Computed values

crystal; space group; system; theory; remark; result
hydroxylated α-Al2O3(0001) with a bridging OH density of 15.3 nm⁻²; -; band of the O-H stretch of hydrogen-bonded OH bonded to two Al (2 modes per cell) at the reacting site before the step O-H* + Ru(EtCp)2 → O-Ru(EtCp)* + EtCpH, simulation cell of 1.4 nm²; DFT-PBEsol; -; mean bond distance of the stretching bonds 0.989 Å
WSi2; I4/mmm, #139; bound F–vacancy pair, with the vacancy on the W site,, F neighboring 1 Si, incl. W vacancy formation, μ_F from F2(g), μ_W from pure W; RPBE on rescaled r2SCAN geometries; "not checked against measurements; vacancy energies converge slowly with the cell's size in this crystal"; "solution energy without ZPE correction 1.70 eV; E_sol incl. r2SCAN ZPE 1.74 eV"
baddeleyite-type HfO2; -; lanthanum–niobium defect pair (La(Hf)–Nb(Hf)), charge -1, spin 1/2, about C1 symmetry, nucleus: Nb with 7 O at 1.97 to 2.27 Å, part of the defect and with the most spin; r2SCAN on HSE06 geometries; "transition-metal guests' couplings missed their lab check; much of the isotropic part may be the PAW potential's error; the PAW potential put a test molecule's isotropic part far off; the orbital term is left out, and may be large; in a test radical the isotropic part was over 25% off the all-electron value"; isotropic hyperfine parameter a(⁹³Nb) -273 MHz
amorphous Ga-Zn mixed oxide with a molar Ga-to-Zn ratio of 1:5; -; O atom (bonded to 4 Zn at 1.93 to 2.05 Å), undefected host, quenched structure no. 5; HSE06 on r2SCAN geometries; "such values missed their lab check; a learned potential made the glass"; ¹⁷O QCC (C_Q) 2.93 MHz
aqueous-phase reaction of OH⁻ with Ge(GeH3)(OH)2-GeH3 (Ge cluster model) that breaks the Ge-Ge bond; -; 6 additional explicit water molecules, 1 M etchant, associative mechanism; ωB97M-V/SMD//B3LYP-D4; this method missed its lab check; "relative Gibbs energy of the pre-reactive complex (25 °C, separated reactants as zero) 2.8 kJ mol⁻¹; activation free energy ΔG‡ from the isolated reactants to TS1 at 25 °C (H transfer with formation of the Ge-O bond) 33.3 kJ mol⁻¹; ΔG for forming the first intermediate, an adduct, from the separate reactants at 25 °C 13.3 kJ mol⁻¹; free energy of the second transition state (Ge–Ge bond breaking) with respect to the isolated reactants at 25 °C 52.9 kJ mol⁻¹; relative free energy of the bond-cleaved second intermediate bearing a new group on its center (25 °C, sum of isolated reactants set to zero) 43.8 kJ mol⁻¹; ΔG(TS3, H transfer) vs. separated reactants at 25 °C 65.7 kJ mol⁻¹"
tin-doped ZrO2, monoclinic P21/c polymorph, 6.25% cation-site doping; -; coherent with the (111) plane of the polar phase at -2% biaxial strain, in its own most stable orientation, one SQS supercell (Zr30Sn2O64); r2SCAN+rVV10; "not checked against measurements; the monoclinic phase is strongly distorted"; relative energy with respect to the ferroelectric Pca2_1 film -1.3 meV per formula unit
interstitial Ta in amorphous SiO2; -; q = 0 e, averaged over the simulation cells; DFT-r2SCAN; a learned potential made the glass; "atoms-in-molecules charge of Ta at the migration TS 1.36 e; M_tot at the migration TS 1 μB; distance between Ta and the closest neighboring atom in the activated state of migration 1.95 Å; strain energy of the amorphous host at the migration saddle point 9.07 eV"
wz-GaN:Ca,Ge with 4.17% Ca and 4.17% Ge as percentages of all cation sites; -; σ = 0, monodomain, single SQS configuration, Ga44Ca2Ge2N48; DFT-r2SCAN; the same calculation in r2SCAN+rVV10 missed its lab check; "piezoelectric tensor component d33 2.8 pm/V; piezoelectric tensor component d31 -1.5 pm/V; piezoelectric tensor component d15 -3.3 pm/V; thin-film piezoelectric coefficient d33,f along c, substrate-clamped 2.06 pm/V"